DFT results

compound, system, theory, remark, result
clean bixbyite Sc2O3(111), "ligand transfer O* + CCl4 → O-CCl3* + Cl*, which hands Cl to a top Sc atom (originally bonded to 5 O), A = 1.67 nm² per surface cell", RPBE//r2SCAN+rVV10, not checked against measurements; the ligand ends on another atom, reaction energy (from the separated reactants to the product) -1.84 eV
amorphous La2Si2O7 network, "reaction Si-O + HCl → Si-Cl + H-O of one molecule with one Si-O bond, search over bonds of this kind, lowest result", r2SCAN on r2SCAN+rVV10 geometries, the same calculation in r2SCAN+rVV10 missed its lab check on reaction energies; a learned potential made the glass; the search is unsure in glasses with a metal; includes a lasting rearrangement of the glass, "reaction energy (from the free gas and the empty glass, negative if favourable) 0.29 eV"
the reaction Cu(hfac)(vtms)* → Cu(CF3C(O)CC(CF3)O)(vtms)* + H* on Al/Cu-terminated θ-CuAl2(101), "hfac: hexafluoroacetylacetonate, vtms: vinyltrimethylsilane, SiC5H12", RPBE//rev-vdW-DF2, this method puts whole depositions too far uphill; a bond is so stretched that an adsorbate may be little more than its pieces, reaction energy (each species adsorbed separately) 0.47 eV
amorphous Hf2Si2O5N2 network, "reaction Hf-O + NH3 → Hf-NH2 + H-O of one molecule with one Hf-O bond, on average for 3 bonds taken as representative", rev-vdW-DF2 on r2SCAN+rVV10 geometries, the same calculation in r2SCAN+rVV10 missed its lab check on reaction energies; a learned potential made the glass; the search is unsure in glasses with a metal; at some sites the attacked bond doesn't fully break, "reaction energy (from the free gas and the empty glass, negative if favourable) 1.27 eV"
amorphous Al2SiO5, "reaction Si-O + HCl → Si-Cl + H-O of one molecule with one Si-O bond, at one 1.61 Å bond picked as typical, with the attacked Si bonded to 4 O, and the leaving O to 2 Si at an angle of 144° to the bond", rev-vdW-DF2 on r2SCAN+rVV10 geometries, the same calculation in r2SCAN+rVV10 missed its lab check on reaction energies; a learned potential made the glass; other bonds change too; the search is unsure in glasses with a metal; includes a lasting rearrangement of the glass, "reaction energy (from the free gas and the empty glass, negative if favourable) 1.87 eV"
reaction SiH3Cl* → SiH2Cl* + H* on Si-terminated tetragonal MoSi2(112) precovered with 3.6 (Cp) per nm², lateral cell area: 1.65 nm², r2SCAN+rVV10//rev-vdW-DF2, not checked against measurements; the search may have missed a lower arrangement of the layer, reaction energy (each species adsorbed separately) -0.06 eV
COOH(a) → CO(a) + OH(a) at the Al-terminated Ni2Al3(10-11) surface, -, r2SCAN+rVV10//rev-vdW-DF2, not checked against measurements, reaction energy (each species adsorbed separately) -1.16 eV
adsorbate-free amorphous Al2O3, "etch step (*Cl)(*O)(*OH)2AlCl2 → the surface without it + AlCl3(g) (AlCl3 leaving; once the site has reacted with 3 HCl), at the Al that starts bonded to O at 1.87, O at 1.94, O at 1.99, Cl at 2.25, Cl at 2.35 and Cl at 2.43 Å, whose 1.94 Å bond breaks, whose 1.87 Å bond breaks, whose 1.99 Å bond breaks, 1.11 nm² cell", HSE06-D3(BJ)//r2SCAN+rVV10, not checked against measurements; one patch of a glass that a learned potential made, reaction energy (to the separated products) 2.80 eV; desorption energy of the gaseous product 2.63 eV
"Ge(100)-(2×1), with one H on each dimer atom", "etch step (*Ge)2(*GeH)GeH + F2(g) → (*Ge)2(*GeH)GeF + HF(g) (F2 replacing H), 1.28 nm² cell", rev-vdW-DF2//r2SCAN+rVV10, not checked against measurements, reaction energy (from the separated reactants to the separated products) -5.82 eV
reaction H2* + Br* → HBr* + H* on Si/Ti-terminated C54-TiSi2(131) (axes a < b < c), -, r2SCAN+rVV10//rev-vdW-DF2, not checked against measurements, reaction energy (each species adsorbed separately) 1.61 eV
Al(C2H5)3 + NiCl2 → Al(C2H5)3Cl + NiCl reaction with all species adsorbed on Al-terminated NiAl(100), -, RPBE//rev-vdW-DF2, this method puts whole depositions too far uphill, reaction energy (each species adsorbed separately) -0.27 eV
hydrogenated amorphous silicon carbonitride (SiCN:H) with 21% H (modelled as Si46N32C26H28), "reaction Si-C + H2 → Si-H + H-C of one molecule with one Si-C bond, at one 2.09 Å bond picked for a low transition state, with the attacked Si bonded to 2 N and 2 C, and the leaving C to 1 H and 3 Si at angles of 101°, 111° and 129° to the bond", rev-vdW-DF2 on r2SCAN+rVV10 geometries, the same calculation in r2SCAN+rVV10 missed its lab check on reaction energies; the glass is a bond-switching model; this glass's gap and easiest reactions may be those of defects, "reaction energy (from the free gas and the empty glass, negative if favourable) -0.20 eV"
CH3CH2I* → CH2CH2I* + H* on Mo(110) precovered with 8.9 Cl/nm², lateral cell area: 1.12 nm², rev-vdW-DF2, "not checked against measurements; the layer rearranges into a higher form than its reference, and a lower one may exist", reaction energy (each species adsorbed separately) 1.21 eV
"Si(100)-(2×1), with one H on each dimer atom", "etch step (*Si)2(*SiH)SiF + HF(g) + H2O(g) → (*Si)(*SiH)SiF2 + *SiH + H2O(g) (HF breaking the Si-Si back bond, with H2O as the proton's relay; doped with P; P in place of a subsurface Si, two bonds from the site), 1.18 nm² cell", RPBE//r2SCAN+rVV10, "not checked against measurements; a state is metallic, and so sensitive to the k-mesh; for very heavy doping, and the dopant's effect is uncertain by about 0.1 eV", "reaction energy (from the separated reactants to the separated products) 0.14 eV; reaction energy (from the separated reactants to the adsorbed products, before desorption) 0.14 eV"
fluorinated In2O3(111) surface of the bixbyite phase at a F coverage of 3.4 nm⁻², "ligand transfer F* + SiBr4 → Br* + SiFBr3, which hands Br to a top In atom (originally bonded to 3 O and 3 F), A = 1.78 nm² per surface cell", ωB97M-V//r2SCAN+rVV10, not checked against measurements, "reaction energy (from the separated reactants to the separated products) -1.14 eV; reaction energy (from the separated reactants to the adsorbed products, before desorption) -1.76 eV; desorption energy of the gaseous product 0.62 eV"
CH3CH2CHC(a) → CH3CHCHC(a) + H(a) on the Rh(100) facet, -, r2SCAN+rVV10//rev-vdW-DF2, not checked against measurements, reaction energy (each species adsorbed separately) -0.27 eV
the reaction Cu(iPr-amd)* → Cu* + iPr-amd* on Al/Cu-terminated η2-CuAl(001) (axes b < c < a), "iPr-amd: N,N'-diisopropylacetamidinate", RPBE//rev-vdW-DF2, this method puts whole depositions too far uphill, reaction energy (each species adsorbed separately) -0.18 eV
GaF3(01-12) at its fivefold site, "ligand transfer F* + GeCl4 → Cl* + GeFCl3, which hands Cl to a top Ga atom (originally bonded to 5 F), 2.01 nm² cell", RPBE//r2SCAN+rVV10, not checked against measurements; the ligand ends on another atom, reaction energy (from the separated reactants to the separated products) -0.03 eV; desorption energy of the gaseous product -0.86 eV
C2H4(a) → 2 CH2(a) over Ir(100), -, rev-vdW-DF2, not checked against measurements, reaction energy (each species adsorbed separately) -0.02 eV
α-AlF3(01-12) with one added AlF3 unit, "ligand transfer F* + Al(NMe2)3 → NMe2* + AlF(NMe2)2, which hands NMe2 to the added Al atom (originally bonded to 5 F), 1.92 nm² cell", r2SCAN+rVV10, not checked against measurements; the product has a lower form, reaction energy (from the separated reactants to the separated products) -0.01 eV
(2×1)-reconstructed Si0.5Ge0.5(100) surface with each dimer atom terminated by one hydrogen atom, "etch step H(g) → H (on the site's neighbour Si), with none of the surface's bonds parted (the first reaction of H• near the Ge-Si back bond of (*Ge)(*Si)GeH2; once the site has reacted with 1 H2), near the site: one Si that starts bonded to Si at 2.35, Si at 2.37, Si at 2.38 and Ge at 2.39 Å, 1.22 nm² cell", HSE06-D3(BJ)//r2SCAN+rVV10, not checked against measurements; one random arrangement of the alloy, reaction energy (from the separated reactants to the product) -0.61 eV
splitting of SiHOCH(CH3)2* into CH3CH(CH3)O* + SiH* on the mixed silicon/titanium-terminated Ti5Si3(0001) surface, -, r2SCAN+rVV10//rev-vdW-DF2, "not checked against measurements; run without spin, with rev-vdW-DF2's change with spin added; the program warned about an electronic state", reaction energy (each species adsorbed separately) -1.04 eV
"SiCl2OC(CH3)(CHC(CH3)(O))* → acac* + SiCl2* over ScSi(010), Sc/Si termination, axes c < a < b", acac: acetylacetonate, optB88-vdW//rev-vdW-DF2, not checked against measurements, reaction energy (each species adsorbed separately) -0.54 eV
reaction HfH(cyclo[CCHCHCHCH])Cp(NH)Cl* → Hf(cyclo[CCHCHCHCH])Cp(NH)Cl* + H* on Hf/N-terminated HfN(100), -, RPBE//rev-vdW-DF2, this method puts whole depositions too far uphill, reaction energy (each species adsorbed separately) 0.53 eV